evGW0@PBEsol gives C2Cl4N3P [Cmcm, No. 63] (at 8 GPa) a calculated smallest direct gap of 5.390 eV.
optB88-vdW predicts that Pb2AlNbO6 [Fm-3m, No. 225] (-1.2% uniaxial strain along [110]) has a hole mass (harmonic mean over directions) of 0.429 m_e.
DFT-PBEsol predicts that In7Pb5 [Pmm2] has a density of states within about 0.4 eV of the Fermi level of 0.462 states/eV per atom.
DFT-r2SCAN predicts that CuTiNS [R-3m] (at 16 GPa) has a lattice constant a of 3.403 Å, a lattice constant c of 27.96 Å, a density of 5.595 g/cm³, a mean distance to the nearest neighbour of 2.101 Å, a shortest distance from Ti to its first shell of neighbours of 1.974 Å and a longest distance from Ti to its first shell of neighbours of 1.996 Å.
DFT-PBEsol gives Ba4Au2BiP [Pmmm, No. 47] a bulk modulus of 39 GPa.
GW (G₀W₀@HSE06) predicts that K5AuO2Se [P4/mmm, No. 123] has a calculated smallest direct gap of 3.235 eV.
rVV10 predicts that carbon diselenide (CSe2) [P42/mnm, No. 136] (remark: doubtful) has a mean electron mass of 0.82 electron masses.
DFT-r2SCAN predicts that PbCdSe2 [P3m1] (at 6 GPa) has a volume of 29.5 Å³ per atom.
DFT-r2SCAN gives InB3NP3 [Pm] (at 6 GPa) a lattice constant a of 5.544 Å, a lattice constant b of 2.638 Å, a lattice constant c of 7.322 Å, a density of 4.166 g/cm³, a mean distance to the nearest neighbour of 1.862 Å and a shortest distance from N to its first shell of neighbours of 1.485 Å.
DFT-r2SCAN gives Sc4PSe3 [I4/mmm, No. 139] a bulk modulus of 89 GPa.
DFT-PBEsol gives Cr2Mn [C2/m, No. 12] (+1.5% biaxial strain in the (010) plane) a calculated band gap of 0.00 eV.
DFT-PBEsol predicts that HfInTe2 [R-3m] (on the lattice of HfInSe2) has a calculated band gap of 0.00 eV.
DFT-r2SCAN predicts that ZrMnGe [I4/mmm, No. 139] has an energy of formation of -0.67 eV per atom.
DFT (LDA) predicts that TiTaSi [I4/mmm, No. 139] has a density of states within about 0.2 eV of the Fermi level of 0.554 states/eV per atom.
BEEF-vdW predicts that CaMo2O5 [Pmmn, No. 59] (remark: doubtful: it includes the strain energy of another functional's geometry) has an energy of formation of -2.06 eV per atom.
PET-OMat-S (machine-learned potential) predicts that In6Al2O [Fm-3m] has a lowest optical phonon at the zone centre (negative if imaginary) of -81.99 cm⁻¹.